First-principles data

Ca1 Cl6 In2 Pb1 in R3; HSE06; electron effective mass m*: 1.25 m_0